Computed values

r2SCAN run on NaSbTeO6 [#149] finished: net magnetization = 0.00 μB/atom
r2SCAN run on Mg-In-Sn compound MgIn2Sn2 [#12] finished: net magnetization = 0.00 μB/atom
r2SCAN+rVV10 run on RbCl2F [P4/mmm] finished: net magnetization = 0.00 μB/atom
r2SCAN+rVV10 run on bismuth(V) fluoride [#87] finished: net magnetization = 0.00 μB/atom
r2SCAN+rVV10 run on AcCaN2H [#160] finished: net magnetization = 0.00 μB/atom
PBEsol run on gold zinc antimonide (Au2Zn2Sb) [#139] finished: net magnetization = 0.00 μB/atom
r2SCAN run on Hg3Tl [Pm-3m] finished: net magnetization = 0.00 μB/atom
r2SCAN run on Nb-Mn-Co compound NbMnCo2 [#225] finished: net magnetization = 1.51 μB/atom
r2SCAN+rVV10 run on RbSrAs [Pnma] finished: net magnetization = 0.00 μB/atom
PBE run on CaCo2Ge2 [I4/mmm] finished: net magnetization = 0.00 μB/atom
r2SCAN+rVV10 run on lithium magnesium tin selenide (Li2MgSnSe4) [#31] finished: net magnetization = 0.00 μB/atom
PBE run on Ca-La-In compound CaLaIn2 [#139] finished: net magnetization = 0.00 μB/atom
r2SCAN run on Zr5Sn3B [P63/mcm] finished: net magnetization = 0.00 μB/atom
r2SCAN run on niobium monoboride [#225] finished: net magnetization = 0.00 μB/atom
r2SCAN+rVV10 run on Nb2CBr2 [R-3m] finished: net magnetization = 0.00 μB/atom
r2SCAN run on GaRhO3 [R3m] finished: net magnetization = 0.00 μB/atom